compound	method	remark	result
unimolecular decomposition of VOF(g) to VO(g) and F(g)	CCSD(T)//ωB97X-D3(BJ)	not checked against measurements; some of this molecule's thresholds have a large triples correction	ΔE_diss(0 K) 5.74 eV
Ti(CH3C(CH2)CH3)I3 adsorbed on Al-terminated γ-TiAl(110)	r2SCAN+rVV10//rev-vdW-DF2	the same calculation in rev-vdW-DF2 missed its lab check; some starts fell apart, so it may be short-lived; the slab's lower magnetic state isn't used	formation energy (reference phases: Ti(s), CH₄(g), HI(g), H₂(g)) -2.39 eV